Computed values

Within HSE06 hybrid DFT, N on O's site with added F near the interface of amorphous Al2O3 on amorphous InGaZnO4 (0.2 Å into the amorphous InGaZnO4 from interface 1) (remark: one site in one model; includes a wider rearrangement of the stack; its depth differs with its charge; not checked against measurements) is found to have an energy released on binding a free F atom, with the defect in charge state +4 both before and after of 5.22 eV, an energy released on binding a free F atom, with the defect in charge state +3 both before and after of 4.16 eV, a binding energy with respect to atomic F (positive = exothermic binding) at EF = EV of amorphous InGaZnO₄ of 5.22 eV, a F binding energy with EF at midgap of a-InGaZnO₄ (free-atom reference, positive = bound) of 5.22 eV and an energy released on binding a free F atom, with the Fermi level at the conduction-band minimum of amorphous InGaZnO₄ of 2.64 eV.
a C dangling bond (backed by three C, a C on a Si site of the top layer) with added F near the interface of SiO2 on the polar faces of 4H-SiC (model 4) (depth 1.1 Å in the 4H-SiC, SiO₂ on Si-face (0001), interface 1) was studied in HSE06 hybrid DFT (remark: one site in one model; the site was built around H, so may be tight; a lower structure may be missing; not checked against measurements), where its energy released on binding a free F atom, with the defect in charge state 0 both before and after equals 4.41 eV, its E_bind relative to an isolated F atom (Fermi energy at the 4H-SiC VBM, positive for exothermic binding) equals 2.93 eV, its binding energy relative to an isolated F atom with the Fermi level at midgap of 4H-SiC (positive = bound) equals 4.41 eV and its F binding energy Eb (free-atom reference, positive if bound, EF at the 4H-SiC CBM) equals 4.41 eV.
Within r2SCAN meta-GGA, an extra F atom at the dangling bond of a Si atom bound to three C atoms in the vicinity of the Al₂O₃/4H-SiC(0001) interface (depth 0.9 Å in the 4H-SiC, Al₂O₃ on Si-face (0001), interface 1) (remark: one site in one model; the site was built around H, so may be tight; a lower structure may be missing; not checked against measurements) is found to have an energy released on binding a free F atom, with the defect in charge state 0 both before and after of 6.74 eV, an E_bind relative to an isolated F atom (Fermi energy at the 4H-SiC VBM, positive for exothermic binding) of 5.61 eV, a binding energy relative to an isolated F atom with the Fermi level at midgap of 4H-SiC (positive = bound) of 6.74 eV and a F binding energy Eb (free-atom reference, positive if bound, EF at the 4H-SiC CBM) of 6.27 eV.
Within HSE06 hybrid DFT, V_O–F complex near the a-Al₂O₃/a-InGaZn₄O₇ interface (6.4 Å from interface 1 on the amorphous InGaZn₄O₇ side) (remark: one site in one model; a lower structure may be missing; not checked against measurements) is found to have a binding energy with respect to atomic F (positive = exothermic binding) at EF = EV of amorphous InGaZn₄O₇ of 3.09 eV and a F binding energy with EF at midgap of a-InGaZn₄O₇ (free-atom reference, positive = bound) of 4.33 eV.
Within r2SCAN meta-GGA, V_N + F near the Si₃N₄/Si(001) interface (0.1 Å on the silicon side of interface no. 1) (remark: one site in one model; not checked against measurements) is found to have an energy released on binding a free F atom, with the defect in charge state +1 both before and after of 5.68 eV, an energy released on binding a free F atom, with the defect in charge state 0 both before and after of 5.91 eV, a binding energy Eb with respect to a free F atom (EF at the Si VBM, Eb > 0 if bound) of 5.81 eV, an energy gained on binding a free fluorine atom when the Fermi level lies at silicon mid-gap of 5.91 eV and a fluorine binding energy referenced to the free atom for a Fermi level at the silicon conduction band edge (positive when bound) of 5.71 eV.
Within HISS, model 2 of the a-SiO₂/a-InGaZnO₄ interface with a nearby O vacancy and added F (3.4 Å from interface 2 on the amorphous InGaZnO₄ side) (remark: one site in one model; includes a wider rearrangement of the stack; a lower structure may be missing; not checked against measurements) is found to have a binding energy with respect to atomic F (positive = exothermic binding) at EF = EV of amorphous InGaZnO₄ of 2.97 eV and a F binding energy with EF at midgap of a-InGaZnO₄ (free-atom reference, positive = bound) of 4.74 eV.
an O vacancy with added F near the interface of amorphous HfO2 on amorphous In3GaZn2O8 (1.2 Å into the amorphous In3GaZn2O8 from interface 1) was studied in HSE06 hybrid DFT (remark: one site in one model; the defect moves or rebonds away from this site; a lower structure may be missing; not checked against measurements), where its binding energy with respect to atomic F (positive = exothermic binding) at EF = EV of amorphous In₃GaZn₂O₈ equals 2.51 eV, its F binding energy with EF at midgap of a-In₃GaZn₂O₈ (free-atom reference, positive = bound) equals 3.64 eV and its energy released on binding a free F atom, with the Fermi level at the conduction-band minimum of amorphous In₃GaZn₂O₈ equals 4.78 eV.
Within HISS, V_O–F complex near the a-HfO₂/a-InGaZn₄O₇ interface (0.6 Å from interface 1 on the amorphous InGaZn₄O₇ side) (remark: one site in one model; not checked against measurements) is found to have an energy released on binding a free F atom, with the defect in charge state +1 both before and after of 6.35 eV.
a Si dangling bond (backed by two O and one Si) with added F near the interface of SiO2 on Si(111) (1.4 Å into the amorphous SiO2 from interface 1) was studied in HISS (remark: one site in one model; the site was built around H, so may be tight; a lower structure may be missing; not checked against measurements), where its energy released on binding a free F atom, with the defect in charge state 0 both before and after equals 6.74 eV, its binding energy Eb with respect to a free F atom (EF at the Si VBM, Eb > 0 if bound) equals 5.95 eV, its energy gained on binding a free fluorine atom when the Fermi level lies at silicon mid-gap equals 6.65 eV and its fluorine binding energy referenced to the free atom for a Fermi level at the silicon conduction band edge (positive when bound) equals 6.74 eV.
Within HISS, V_O–F complex near the a-Al₂O₃/a-SiO₂ interface (1.2 Å from interface 1 on the amorphous Al₂O₃ side) (remark: one site in one model; not checked against measurements) is found to have an energy released on binding a free F atom, with the defect in charge state +1 both before and after of 7.37 eV and an energy released on binding a free F atom, with the Fermi level at the conduction-band minimum of amorphous Al₂O₃ of 5.04 eV.
Within r2SCAN meta-GGA, an O vacancy with added F near the interface of HfO2/SiO2 on Si0.75Ge0.25(001) strained to Si (in amorphous SiO₂, 0.1 Å from interface 1, where SiO₂ meets the top (001) surface of Si₀.₇₅Ge₀.₂₅) (remark: one site in one model; not checked against measurements) is found to have an energy released on binding a free F atom, with the defect in charge state 0 both before and after of 4.05 eV, an energy released on binding a free F atom, with the defect in charge state -1 both before and after of 6.38 eV, a fluorine binding energy referenced to the free atom (Fermi energy at the Si₀.₇₅Ge₀.₂₅ valence-band maximum, positive if favourable) of 4.46 eV, a F binding energy relative to the gas-phase atom (positive when bound, EF midway between the VBM and CBM of Si₀.₇₅Ge₀.₂₅) of 4.18 eV and an energy gain on capture of a neutral F atom from vacuum (Fermi level at the Si₀.₇₅Ge₀.₂₅ conduction-band minimum, positive if exothermic) of 4.47 eV.
Within HSE06 hybrid DFT, an O vacancy with added F near the interface of Al2O3 on Al0.25Ga0.75N(0001) (0.8 Å into the amorphous Al2O3 from interface 1, the Ga face, (0001), of Al0.25Ga0.75N against Al2O3) (remark: one site in one model; a nearby site is lower; a lower state of another sort isn't counted; a lower structure may be missing; not checked against measurements) is found to have a fluorine binding energy referenced to the free atom (Fermi energy at the Al₀.₂₅Ga₀.₇₅N valence-band maximum, positive if favourable) of 3.99 eV and a F binding energy relative to the gas-phase atom (positive when bound, EF midway between the VBM and CBM of Al₀.₂₅Ga₀.₇₅N) of 5.85 eV.
an O vacancy with added F near the interface of amorphous Al2O3 on β-Ga2O3(-201) (1.1 Å from interface 1 on the amorphous Al₂O₃ side) was studied in HSE06 hybrid DFT (remark: one site in one model; not checked against measurements), where its energy released on binding a free F atom, with the defect in charge state +1 both before and after equals 7.17 eV and its binding energy (positive if bound) relative to a free F atom (Fermi level at the CBM of β-Ga2O3) equals 6.29 eV.
an O vacancy with added F near the interface of SiO2 on Si0.75Ge0.25(001) strained to Si (1.8 Å from interface 1 on the amorphous SiO₂ side) was studied in r2SCAN meta-GGA (remark: one site in one model; its depth differs with its charge; not checked against measurements), where its fluorine binding energy referenced to the free atom (Fermi energy at the Si₀.₇₅Ge₀.₂₅ valence-band maximum, positive if favourable) equals 4.82 eV.
an As dangling bond (backed by one Al, one Ga and one In) with added F near the interface of Al2O3 on As-terminated In0.5Ga0.5As(001) (in In₀.₅Ga₀.₅As, 0.8 Å from the lower As-terminated In₀.₅Ga₀.₅As(001)/Al₂O₃ interface (no. 2)) was studied in HISS (remark: one site in one model; the site was built around H, so may be tight; a lower structure may be missing; the passivant doesn't stay bonded at the defect; the defect moves or rebonds away from this site; not checked against measurements), where its energy released on binding a free F atom, with the defect in charge state -1 both before and after equals 4.61 eV and its energy gain on capture of a neutral F atom from vacuum (Fermi level at the In₀.₅Ga₀.₅As conduction-band minimum, positive if exothermic) equals 4.88 eV.
a vacant O site with fluorine introduced, located close to where amorphous Al₂O₃ meets the (001) face of bixbyite In₂O₃ (0.1 Å from interface 1 on the amorphous Al₂O₃ side) was studied in r2SCAN meta-GGA (remark: one site in one model; includes a wider rearrangement of the stack; not checked against measurements), where its energy released on binding a free F atom, with the defect in charge state +1 both before and after equals 5.76 eV.
a near-interface Ge2O≡Ge• center with added F in Al₂O₃/Ge(001) (distance from interface 1 0.8 Å, within Ge, upper (001) face adjoining Al₂O₃) was studied in r2SCAN meta-GGA (remark: one site in one model; the site was built around H, so may be tight; a lower structure may be missing; the passivant also bonds to other atoms; not checked against measurements), where its energy released on binding a free F atom, with the defect in charge state 0 both before and after equals 5.11 eV, its binding energy Eb with respect to a free F atom (EF at the Ge VBM, Eb > 0 if bound) equals 5.01 eV, its energy gained on binding a free fluorine atom when the Fermi level lies at germanium mid-gap equals 4.88 eV and its fluorine binding energy referenced to the free atom for a Fermi level at the germanium conduction band edge (positive when bound) equals 4.75 eV.
an O vacancy with added F near the interface of SiO2 on the polar faces of GaN (SiO₂/GaN interface #1 (Ga-polar, (0001)), 0.7 Å on the amorphous SiO₂ side) was studied in r2SCAN meta-GGA (remark: one site in one model; not checked against measurements), where its energy released on binding a free F atom, with the defect in charge state +1 both before and after equals 6.76 eV, its energy released on binding a free F atom, with the defect in charge state 0 both before and after equals 5.53 eV, its energy released on binding a free F atom, with the defect in charge state -1 both before and after equals 5.31 eV, its fluorine binding energy referenced to the free atom (Fermi energy at the GaN valence-band maximum, positive if favourable) equals 5.39 eV, its F binding energy relative to the gas-phase atom (positive when bound, EF midway between the VBM and CBM of GaN) equals 6.56 eV and its energy gain on capture of a neutral F atom from vacuum (Fermi level at the GaN conduction-band minimum, positive if exothermic) equals 5.53 eV.
Within r2SCAN meta-GGA, an O vacancy with added F near the interface of La-doped HfO2/SiO2 on Si(001) (0.2 Å into the amorphous HfO2 from interface 2, the first interface of SiO2 with HfO2) (remark: one site in one model; includes a wider rearrangement of the stack; a lower structure may be missing; not checked against measurements) is found to have a binding energy Eb with respect to a free F atom (EF at the Si VBM, Eb > 0 if bound) of 4.65 eV, an energy gained on binding a free fluorine atom when the Fermi level lies at silicon mid-gap of 5.03 eV and a fluorine binding energy referenced to the free atom for a Fermi level at the silicon conduction band edge (positive when bound) of 5.41 eV.
Within HISS, V_O–F complex near the a-HfO₂/a-InGa₃Zn₂O₈ interface (0.1 Å from interface 2 on the amorphous HfO₂ side) (remark: one site in one model; not checked against measurements) is found to have an energy released on binding a free F atom, with the defect in charge state +1 both before and after of 6.02 eV.
V_O–F complex near the a-HfO₂/a-InGaZnO₄ interface (0.0 Å from interface 1 on the amorphous HfO₂ side) was studied in HISS (remark: one site in one model; includes a wider rearrangement of the stack; a lower structure may be missing; not checked against measurements), where its binding energy with respect to atomic F (positive = exothermic binding) at EF = EV of amorphous InGaZnO₄ equals 1.30 eV, its F binding energy with EF at midgap of a-InGaZnO₄ (free-atom reference, positive = bound) equals 3.08 eV and its energy released on binding a free F atom, with the Fermi level at the conduction-band minimum of amorphous InGaZnO₄ equals 4.85 eV.
V_O–F complex near the a-HfO₂/a-SiO₂ interface (1.2 Å from interface 1 on the amorphous HfO₂ side) was studied in HISS (remark: one site in one model; includes a wider rearrangement of the stack; not checked against measurements), where its energy released on binding a free F atom, with the defect in charge state +1 both before and after equals 7.05 eV and its energy released on binding a free F atom, with the Fermi level at the conduction-band minimum of amorphous HfO₂ equals 4.99 eV.
Within HSE06 hybrid DFT, an O vacancy with added F near the interface of amorphous HfO2 on amorphous In2O3 (6.5 Å into the amorphous In2O3 from interface 1) (remark: one site in one model; a lower structure may be missing; not checked against measurements) is found to have a binding energy with respect to atomic F (positive = exothermic binding) at EF = EV of amorphous In₂O₃ of 3.14 eV, a F binding energy with EF at midgap of a-In₂O₃ (free-atom reference, positive = bound) of 4.16 eV and an energy released on binding a free F atom, with the Fermi level at the conduction-band minimum of amorphous In₂O₃ of 5.18 eV.
Within HISS, a Si dangling bond (backed by two O and one Ge) with added F near the interface of SiO2 on Ge(001) (1.1 Å from interface 2 on the amorphous SiO₂ side) (remark: one site in one model; the site was built around H, so may be tight; a lower structure may be missing; not checked against measurements) is found to have a binding energy Eb with respect to a free F atom (EF at the Ge VBM, Eb > 0 if bound) of 5.26 eV, an energy gained on binding a free fluorine atom when the Fermi level lies at germanium mid-gap of 5.72 eV and a fluorine binding energy referenced to the free atom for a Fermi level at the germanium conduction band edge (positive when bound) of 6.19 eV.
Within HSE06 hybrid DFT, V_O–F complex near the a-Al₂O₃/a-In₃GaZn₂O₈ interface (0.4 Å from interface 1 on the amorphous In₃GaZn₂O₈ side) (remark: one site in one model; not checked against measurements) is found to have an energy released on binding a free F atom, with the defect in charge state +1 both before and after of 6.20 eV.
Within HISS, a threefold-coordinated Si defect (bonded to three Si) to which F is added, near the interface of HfO₂ on (001)-oriented Si (distance from interface 1 0.6 Å, within Si, upper (001) face adjoining HfO₂) (remark: one site in one model; the site was built around H, so may be tight; a lower structure may be missing; not checked against measurements) is found to have an energy released on binding a free F atom, with the defect in charge state 0 both before and after of 5.44 eV, an energy gained on binding a free fluorine atom when the Fermi level lies at silicon mid-gap of 5.44 eV and a fluorine binding energy referenced to the free atom for a Fermi level at the silicon conduction band edge (positive when bound) of 5.22 eV.